Calculated properties

C8H14N4O4S2Zn (C2/c) by r2SCAN+rVV10 shifted to the HSE06 gap => photon energy at which the direct absorption coefficient reaches 1 μm⁻¹ 3.90 eV, calculated optical absorption onset relative to Eg 0.11 eV, photon energy at which the direct absorption coefficient reaches 10 μm⁻¹ 5.42 eV, 589 nm absorption coefficient due to k-conserving transitions 0.00 per μm, ideal solar conversion efficiency of a 0.5 micron thick PV cell without phonon-assisted absorption 0.1 %
rhombohedral F6PdSn (R-3) by r2SCAN shifted to the HSE06 gap => photon energy at which the direct absorption coefficient reaches 1 μm⁻¹ 4.25 eV, calculated optical absorption onset relative to Eg 0.05 eV, photon energy at which the direct absorption coefficient reaches 10 μm⁻¹ 4.44 eV, 589 nm absorption coefficient due to k-conserving transitions 0.00 per μm, ideal solar conversion efficiency of a 0.5 micron thick PV cell without phonon-assisted absorption 0.0 %
C4H14F6N2O6P2U2 (P21/c) by r2SCAN+rVV10 shifted to the HSE06 gap => photon energy at which the direct absorption coefficient reaches 1 μm⁻¹ 3.49 eV, calculated optical absorption onset relative to Eg 0.12 eV, photon energy at which the direct absorption coefficient reaches 10 μm⁻¹ 6.85 eV, 589 nm absorption coefficient due to k-conserving transitions 0.00 per μm, ideal solar conversion efficiency of a 0.5 micron thick PV cell without phonon-assisted absorption 1.0 %
Tl3NpF7 (Cm) by r2SCAN shifted to the HSE06 gap => photon energy at which the direct absorption coefficient reaches 1 μm⁻¹ 4.09 eV, calculated optical absorption onset relative to Eg 0.01 eV, photon energy at which the direct absorption coefficient reaches 10 μm⁻¹ 6.70 eV, 589 nm absorption coefficient due to k-conserving transitions 0.00 per μm, ideal solar conversion efficiency of a 0.5 micron thick PV cell without phonon-assisted absorption 0.0 %